DFT results

[SOGGA] RuBa₃N₃ [P6₃/m, no. 176]: density of states within about 0.4 eV of the Fermi energy = 0.740 states/eV per atom
[BEEF-vdW] Hf₃Sc₂N₄ [P3̄m1, no. 164]: calculated electronic band gap = 0.00 eV
[DD-RSH-CAM] layered hexagonal MoMgN₂, point defect W_Mo, 1 out of 8: calculated largest eigenvalue gap in the neighborhood of the Fermi level = 1.261 eV, calculated highest occupied to lowest unoccupied eigenvalue gap = 1.261 eV
[PBEsol] CdPb₅Se₃Te₃ [P1, no. 1], neutral point defect Va_Pb (next to 1 Se and 5 Te), supercell size: 24 atoms: average outward displacement of the defect's nearest neighbors = -0.053 angstrom, largest host-atom relaxation distance = 0.551 angstrom
[PBEsol] YIrSi3 [I4mm]: density of states within about 0.2 eV of the Fermi energy = 0.291 states/eV per atom
[r²SCAN] NiKCsCl₅ [Imm2, no. 44] (remark: doubtful: the cell and its end members may not have kept one structure): ΔH_mix relative to K₂NiCl₅ (I4mm) and Cs₂NiCl₅ (I4mm) = 11.61 meV/atom
[r²SCAN] Al₄RhY₂Ge₂ (100) surface [I4/mmm, no. 139], slab thickness = 6.2 Å: density of states within about 0.2 eV of the Fermi energy = 0.450 states/eV per atom
[r2SCAN+SOC] Cd₂SSe [Pmm2, no. 25], point defect In_Cd (site 5 of 6), 1 out of 16 (remark: doubtful: it includes the strain energy of another functional's geometry): substitution energy E_sub = 0.85 eV
[HSE12s] Co3Ni [Pmmn], (100) surface, 6.0 Å film (remark: doubtful: the cells may be in different spin or electronic states, so their differences needn't come from the stated change): magnetization M = 1.81 Bohr magnetons per atom
[r²SCAN] AuPd₄Ca₅ (101) surface [P4/mmm, no. 123], slab thickness = 13.7 Å: surface formation energy = 1.20 J/m2
[PBEsol] MoWTaP₃ [R3, no. 146], point defect Zr_Ta, 1 out of 4: density of states within about 0.4 eV of the Fermi energy = 0.444 states/eV per atom
[LDA] Mo₂Ta (110) surface [P4/mmm, no. 123], slab thickness = 4.5 Å: density of states within about 0.2 eV of the Fermi energy = 1.226 states/eV per atom